When Ca2 La2 Pd3 (space group R-3m) is calculated with DFT (r2SCAN), the mean atoms-in-molecules (AIM) basin volume for Ca is 16.9 Å^3, the mean atoms-in-molecules (AIM) basin volume for La is 24.1 Å^3 and the mean atoms-in-molecules (AIM) basin volume for Pd is 34.3 Å^3.